First-principles data

Crystal & Symmetry & System & Functional & Remark & Result \\
\hline
(10-10) Zn6HfSc2 surface & P6/mmm & 12.9 Å thin film & HISS & - & computed bandgap energy 0.0 eV \\
AlHf2 & P63/mmc & - & revTPSS & - & ΔEf -0.3 eV per atom \\
Zn2CaSrSi2 & P-3m1 & neutral V(Sr) defect, 24-atom host supercell, chemical potentials taken from the elemental phases & r2SCAN+SOC & - & defect formation enthalpy ΔHf 3.6 eV \\
Fe2Ba2OS2F2 & I4/mmm & neutral V(S) defect, 36-atom host supercell, chemical potentials taken from the elemental phases & DFT-r2SCAN & - & defect formation enthalpy ΔHf 3.2 eV \\
Sc4O & Pm-3m & W(Sc) defect (12-fold site), 1/32 substitution & DFT-PBEsol & - & density of electronic states g(E) within roughly 0.4 eV on either side of the Fermi level 1.291 states/eV per atom \\
Mo4V3 & I4/mmm & - & DFT (LDA) & doubtful: it includes the strain energy of another functional's geometry & ΔEf -0.1 eV per atom \\
scrutinyite (plumbic oxide) & - & Co(Pb) defect, 1/8 substitution & DFT-r2SCAN & doubtful & net spin magnetization integrated over the cell 4.969 Bohr magnetons; maximum site-projected spin moment 3.120 Bohr magnetons \\
(10-10) Al2Ti surface & P63/mmc & 4.4 Å thin film & HSEsol & - & computed bandgap energy 0.0 eV \\
(100) CoYSi surface & P4/nmm & 5.9 Å thin film & DFT-PBEsol & - & surface formation energy 1.8 J/m^2 \\
Y5Se5S2 & C2/m & Te(S) defect, 1/6 substitution & DFT (LDA) & - & density of electronic states g(E) within roughly 0.4 eV on either side of the Fermi level 0.214 states/eV per atom \\
Zn2HgCd3S6 & P3m1 & Ga(Cd) defect (site 1 of 3), 1/12 substitution & PET-OMAD-S (machine-learned potential) & - & substitutional energy 0.0 eV \\
zinc diarsenide & I4122 & neutral H(i) defect, in the zinc-rich limit, using a cell of 24 atoms & AM05 & doubtful: it includes the strain energy of another functional's geometry & defect formation enthalpy ΔHf 0.9 eV \\
Ge3SeTe2 & P3m1 & - & DFT-PBEsol & - & bulk modulus 48 GPa \\
SbSe2 & - & nanosheet & DFT-PBEsol & - & computed largest energy gap near the Fermi level 0.988 eV; computed occupied-unoccupied gap 0.988 eV \\
(001) RuLiO3 surface & Pnma & 5.0 Å thin film & PBEsol+DMFT & - & largest long-lived d-shell local moment in the paramagnetic state 0.768 Bohr magnetons; largest instantaneous d-electron local moment 1.794 Bohr magnetons; quasiparticle mass enhancement 1/Z 1.814 \\
CaMgGa2Al & - & (100) film, about 11 Å thick, with Sn for the outermost Al & DFT (LDA) & - & density of electronic states g(E) within roughly 0.2 eV on either side of the Fermi level 0.420 states/eV per atom \\